When Ca2Rh3Ga (R-3m) is calculated with PBEsol, the density is 7.32 g/cm³ and the states at Fermi level is 0.45 per eV per atom.
We ran r2SCAN on inverse perovskite Ba3PbO and found that its density is 6.38 g/cm³, its energy above competing phases is -55 meV/atom, its cohesive energy is 3.96 eV/atom and its states at Fermi level is 0.02 per eV per atom.
When Dion–Jacobson layered perovskite rubidium calcium niobate is calculated with r2SCAN, the density is 4.37 g/cm³, the energy above competing phases is 46 meV/atom and the cohesive energy is 6.30 eV/atom.
We ran r2SCAN on SrLaAu4 (Imm2) and found that its density is 11.29 g/cm³, its energy above competing phases is 6 meV/atom and its states at Fermi level is 0.62 per eV per atom.
When Pb2TeSe (R-3m) is calculated with LDA, the density is 8.62 g/cm³.
We ran PBEsol on MgIn2Te (I4/mmm) and found that its density is 5.78 g/cm³ and its states at Fermi level is 0.57 per eV per atom.
When CaSnS2 (R-3m) is calculated with r2SCAN, the density is 3.81 g/cm³, the energy above competing phases is 94 meV/atom and the cohesive energy is 4.19 eV/atom.
When LiMg2Ga (I4/mmm) is calculated with r2SCAN, the density is 2.82 g/cm³, the cohesive energy is 2.14 eV/atom and the states at Fermi level is 0.24 per eV per atom.